Within DFT (r2SCAN), a (211)-oriented surface of antiperovskite PbSr3O is found to have a surface energy of 0.76 J/m².

V3CaO5 (Cmcm, orthorhombic) was studied in DFT (r2SCAN), where its shear modulus G equals 87 GPa and its tensile modulus equals 225 GPa.

Within HSE06+D3, PdSmH3 (Cmcm, orthorhombic) (remark: 4f moments left out) is found to have a total magnetic moment per atom of 0.00 μB/atom.

Within r²SCAN+rVV10, Rh3P2 (P-4m2, tetragonal) is found to have an ω_p,mid/ω_p,max (principal values) of 0.86, a flat-surface solar absorptance of 49 %, a visible light transmittance of a film 10 nm thick of 21 %, a plasmonic quality factor −ε_1/ε_2 at 633 nm of 0.00, a reflectivity at 633 nm of 48 % and a reflectance difference between polarizations at 633 nm of 6 points.

Within rev-vdW-DF2, LiC2O2 (C2/m, monoclinic) is found to have a formation energy from the elements of -1.14 eV/atom.

InMoO4 (Cmmm) was studied in Boltzmann equation in r²SCAN+U (remark: without scattering by spins), where its κ_L,max/κ_L,min (r2SCAN+U, 300 K) equals 2.87, its lowest directional κ_L at 300 K (r²SCAN+U) equals 9.74 W/m·K and its κ_l,avg (300 K, phonon BTE, r2SCAN+U) equals 17.31 W/m·K.

Within hybrid DFT (HSE06), LuTiTaO6 (P21/c) is found to have a phonon thermal conductivity along a at 300 K from the BTE with HSE06 force constants of 3.99 W/m·K, a lattice thermal conductivity κ_b at 300 K from HSE06 BTE calculations of 2.69 W/m·K, a phonon thermal conductivity along c at 300 K from Boltzmann transport calculations with the HSE06 hybrid functional of 2.39 W/m·K, a thermal-conductivity-weighted median phonon mean free path at 300 K from HSE06 BTE calculations of 22.3 nm, a directionally averaged lattice thermal conductivity κ_L of the isotopically pure crystal at 300 K from the HSE06 phonon BTE of 3.03 W/m·K and a Γ_4ph/Γ_total of heat-carrying modes (300 K, BTE, HSE06) of 8.0 %.

Within r²SCAN+rVV10, SnAg2TeSe2 (Cmc2_1, orthorhombic) is found to have a calculated density of 5.88 g/cc, an E_hull (compound itself excluded from the hull) of 61 meV/atom and a cohesive energy of 3.15 eV/atom.

A (131)-oriented surface of Mo2B3 (Cmcm, orthorhombic) was studied in DFT (r2SCAN), where its surface energy equals 1.72 J/m².

Within r²SCAN+rVV10, Mo5Ta6Ti (Cmmm, orthorhombic) is found to have a bulk elastic modulus of 226 GPa.

Within DFT (r2SCAN), a (31-1)-oriented surface of ZrHf2O (Cc, monoclinic) is found to have a surface energy of 2.03 J/m².

Pd3Cs2S4 (Fmmm, orthorhombic) was studied in HSE06, on the structure from r²SCAN+rVV10, where its HSE06 electronic dielectric constant equals 5.61.

InRhHo4 (F-43m, cubic) was studied in DFT (r2SCAN) (remark: 4f levels left out), where its calculated VBM–CBM gap equals 0.00 eV.

Within DFT (r2SCAN), Li5MgIn2 (R-3m) is found to have a shear modulus G of 22 GPa and a tensile modulus of 53 GPa.

Within DFT (r2SCAN), a (011)-oriented surface of Hg2CoLa6 (Amm2, orthorhombic) (spin polarization neglected) (remark: perhaps lowered by a distortion) is found to have a surface energy of 0.81 J/m².

Within DFT (r2SCAN), Fe3Si (Fm-3m, cubic) is found to have a bulk elastic modulus of 176 GPa.